Computed values

| crystal | space group | case | method | remark | result |
|---|---|---|---|---|---|
| Bi1 K1 S1 Se1 | R3m, #160 | (112̄0) slab, thickness t = 10.4 Å | HSE12s | - | CBM depth below vacuum 2.95 eV |
| Pb2Cd2S3Te | P1 | neutral Cd-on-Pb antisite (next to 5 S and 1 Te), 32-atom cell, from the pure elements | vdW-DF-cx | doubtful: it includes the strain energy of another functional's geometry | E_f 0.22 eV |
| Bi2 O2 Se1 | I4/mmm, #139 | antimony dopant on a bismuth site, substituted fraction x = 1/18 | LDA | - | theoretical largest Eg near the Fermi energy 0.553 eV; theoretical gap between the highest occupied and lowest unoccupied levels 0.553 eV |
| Al1 Au1 Ta1 | P4/nmm, #129 | (001) slab, thickness t = 8.7 Å | PBEsol | - | density of states within about 0.2 eV of the Fermi energy 0.431 states/eV per atom |
| Ga2PSb | - | (010) film, about 7 Å thick ({11-20} on the underlying hexagonal axes) | LDA | - | workfunction 4.75 eV |
| Ag5 Pd1 | Cmmm, #65 | (100) slab, thickness t = 6.1 Å | r²SCAN | - | density of states within about 0.2 eV of the Fermi energy 0.308 states/eV per atom |
| ordered W₀.₅Mo₀.₅SSe | P3m1, #156 | antimony dopant on a selenium site (next to 3 W), 12.5% Sb substitution | r2SCAN+D3(BJ) | doubtful: the moment doesn't fit the electron count, so bands are partly filled on this k-mesh | net magnetic moment of the simulation cell (spin only) 0.875 Bohr magnetons; largest on-site spin moment 0.101 Bohr magnetons |
| Ag4 Ba3 Sn2 | C2/m, #12 | - | PBEsol | - | K0 38 GPa |
| Ba2 La1 O3 | Immm, #71 | (010) slab, thickness t = 10.6 Å | r²SCAN | - | workfunction 2.52 eV |
| Pt6 Sn1 Zr1 | P4/mmm, #123 | gallium dopant on a tin site, substituted fraction x = 1/4 | r²SCAN | - | substitutional energy -0.35 eV |
| Cu8 Pt1 Ti2 | C2/m, #12 | - | EAM (force field) | - | K0 101 GPa |
| Au6 Ge1 Sr1 | R3̄m, #166 | - | PET-OMat-S (machine-learned potential) | - | single-crystal elastic constant C44 7.03 GPa; Poisson's ratio (Voigt–Reuss–Hill average) 0.411 |
| Al1 Co1 Ta4 | P4/mcc, #124 | (101) slab, thickness t = 7.8 Å | HSE06 | - | workfunction 4.33 eV |
| Ag1 Li1 Ni4 Zr4 | P4/m, #83 | - | SevenNet-l3i5 (machine-learned potential) | - | S-wave velocity of the polycrystalline material 2.219 km/s; Debye temperature from elastic wave velocities 291.6 K |
| Co1 Ir1 Ni2 | P4/mmm, #123 | - | rMGGAC | - | magnetic moment per atom 1.19 μB per atom |
| Ga3 Ni1 Rh2 | P4/mmm, #123 | tin dopant on a gallium site (14-fold site), substituted fraction x = 1/12 | vdW-DF2 | - | density of states within about 0.4 eV of the Fermi energy 0.467 states/eV per atom |